PBEsol on HSE06 geometries gives the F–Mn complex (FN–MnGa) in GaN (charge -1, spin 5/2, about C1 symmetry, nucleus: Ga with 4 N at 1.91 to 1.96 Å, 3.19 Å from the atom with the most spin) a ⁶⁹Ga nuclear quadrupole coupling eQV_zz/h of -8.45 MHz and a site spin magnetisation (Voronoi-cell integration) of 0.012 electrons.